crystal, space group, theory, "E_mix (ref. CdHgSSe and CdHgTeSe, both R3m) [meV/atom]"
Cd2Hg2TeSSe2, Pm, Stillinger-Weber (force field), 9.296